Task: estimate the r²SCAN result for the scandium indium nitride Sc2InN3 (space group Immm) ((010) plane strained biaxially by +1.6%).
Answer: longest center-to-vertex distance in the N coordination polyhedron 2.379 Å and (010) out-of-plane strain -1.159 %

Q: What does GGA-PBEsol give for Ga2Al4N3As3 (space group Cm) (-0.8% uniaxial strain along [100])?
A: The longest center-to-vertex distance in the N coordination polyhedron is 2.150 Å and the average strain perpendicular to the loading direction is 0.249 %.

Q: What does r²SCAN give for Sc2HfN (space group Immm) (-2.4% biaxial strain in the (001) plane)?
A: The longest center-to-vertex distance in the N coordination polyhedron is 2.233 Å and the (001) out-of-plane strain is 1.503 %.

Q: What does r²SCAN give for AlBN2 (space group Pmn21) ((100) plane strained biaxially by +2%)?
A: The longest center-to-vertex distance in the N coordination polyhedron is 1.904 Å and the (100) out-of-plane strain is -0.887 %.

Task: estimate the r²SCAN result for In7N3As3Sb (space group Imm2) (-2.4% uniaxial strain along [001]).
Answer: longest center-to-vertex distance in the N coordination polyhedron 2.282 Å and average strain perpendicular to the loading direction 0.911 %

Q: What does HSE give for CoSb2-type IrN2 ((010) plane strained biaxially by -1.2%)?
A: The longest center-to-vertex distance in the N coordination polyhedron is 1.409 Å and the (010) out-of-plane strain is 0.344 %.

Q: What does rVV10 give for NOCl (space group P21/c) (under 4 GPa)?
A: The longest center-to-vertex distance in the N coordination polyhedron is 1.124 Å and the volume strain εV is -18.46 %.

Q: What does HSE give for ScIn2AlN4 (space group Cmmm) (at 3 GPa)?
A: The longest center-to-vertex distance in the N coordination polyhedron is 2.354 Å and the volume strain εV is -1.347 %.

Q: What does r²SCAN give for GeSiN2O (space group Cm) ((001) plane strained biaxially by +0.5%)?
A: The longest center-to-vertex distance in the N coordination polyhedron is 1.843 Å and the (001) out-of-plane strain is -0.296 %.

Task: estimate the r²SCAN result for Zn2PN3 (space group Cmc21).
Answer: longest center-to-vertex distance in the N coordination polyhedron 1.722 Å

Q: What does r²SCAN give for GaAl3N3As (space group Pm) (+0.8% [100] uniaxial strain)?
A: The longest center-to-vertex distance in the N coordination polyhedron is 2.147 Å and the average strain perpendicular to the loading direction is -0.180 %.

Task: estimate the r²SCAN result for the scandium indium aluminum nitride Sc2InAlN4 (space group Pm) (-1% [010] uniaxial strain).
Answer: longest center-to-vertex distance in the N coordination polyhedron 2.207 Å and average strain perpendicular to the loading direction 0.387 %

Task: estimate the HSE06+D3 result for CBrN (space group Pmmn).
Answer: longest center-to-vertex distance in the N coordination polyhedron 1.157 Å

Q: What does r²SCAN give for the gallium aluminum nitride GaAlN2 (space group Pmmn)?
A: The longest center-to-vertex distance in the N coordination polyhedron is 2.118 Å.

Q: What does r²SCAN give for AlB2N3 (space group Imm2)?
A: The longest center-to-vertex distance in the N coordination polyhedron is 1.639 Å.

Task: estimate the r²SCAN result for In2Al2N3As (space group Cmm2).
Answer: longest center-to-vertex distance in the N coordination polyhedron 2.215 Å

Q: What does r²SCAN give for the scandium indium nitride ScInN2 (space group Pmmn) (under 2 GPa)?
A: The longest center-to-vertex distance in the N coordination polyhedron is 2.329 Å and the volume strain εV is -0.982 %.

Q: What does r²SCAN give for Be2PN3 (space group Cmc21) (+1.5% [001] uniaxial strain)?
A: The longest center-to-vertex distance in the N coordination polyhedron is 1.840 Å and the average strain perpendicular to the loading direction is -0.161 %.

Task: estimate the r²SCAN result for gamma-P3N5 (under 4 GPa).
Answer: longest center-to-vertex distance in the N coordination polyhedron 1.735 Å and volume strain εV -2.940 %

Q: What does r²SCAN give for the zinc nitride ZnN6 (space group C2)?
A: The longest center-to-vertex distance in the N coordination polyhedron is 1.222 Å.

Task: estimate the r²SCAN result for Sr2N2Cl (space group C2/c) ((001) plane strained biaxially by -1%).
Answer: longest center-to-vertex distance in the N coordination polyhedron 1.313 Å and (001) out-of-plane strain 0.672 %

Q: What does r²SCAN give for PNO (space group Cc) ((001) plane strained biaxially by +1.5%)?
A: The longest center-to-vertex distance in the N coordination polyhedron is 1.555 Å and the (001) out-of-plane strain is -0.894 %.

Task: estimate the r²SCAN result for the scandium aluminum nitride Sc3AlN4 (space group C2/m) ((001) plane strained biaxially by +0.75%).
Answer: longest center-to-vertex distance in the N coordination polyhedron 2.275 Å and (001) out-of-plane strain -0.455 %

Task: estimate the r²SCAN result for CN (space group Pnnm) (-0.5% biaxial strain in the (010) plane).
Answer: longest center-to-vertex distance in the N coordination polyhedron 1.480 Å and (010) out-of-plane strain 0.278 %

Task: estimate the r²SCAN result for Ba2N2F (space group C2/c) ((001) plane strained biaxially by -2%).
Answer: longest center-to-vertex distance in the N coordination polyhedron 1.281 Å and (001) out-of-plane strain 1.337 %

Task: estimate the r²SCAN result for the gallium aluminum nitride GaAl2N3 (space group Imm2) (under 20 GPa).
Answer: longest center-to-vertex distance in the N coordination polyhedron 1.904 Å and volume strain εV -7.920 %

Task: estimate the r²SCAN result for the yttrium scandium indium nitride Y2ScInN4 (space group Cmmm) ((001) plane strained biaxially by -2.4%).
Answer: longest center-to-vertex distance in the N coordination polyhedron 2.413 Å and (001) out-of-plane strain 1.330 %

Task: estimate the r²SCAN result for the scandium zirconium nitride Sc2ZrN3 (space group Immm) (-1.5% [010] uniaxial strain).
Answer: longest center-to-vertex distance in the N coordination polyhedron 2.281 Å and average strain perpendicular to the loading direction 0.298 %

Task: estimate the r²SCAN result for In2Al2N3Sb (space group Pm) ((100) plane strained biaxially by +3%).
Answer: longest center-to-vertex distance in the N coordination polyhedron 2.054 Å and (100) out-of-plane strain -1.814 %

Task: estimate the GGA-PBEsol result for Al4NP3 (space group Amm2) ((001) plane strained biaxially by +1.5%).
Answer: longest center-to-vertex distance in the N coordination polyhedron 2.130 Å and (001) out-of-plane strain -1.768 %

Q: What does r2SCAN+rVV10 give for MoN2F4 (space group P-1) (under 1 GPa)?
A: The longest center-to-vertex distance in the N coordination polyhedron is 1.093 Å and the volume strain εV is -6.304 %.

Q: What does rVV10 give for N (space group C2/c) (under 6 GPa)?
A: The longest center-to-vertex distance in the N coordination polyhedron is 1.102 Å and the volume strain εV is -33.00 %.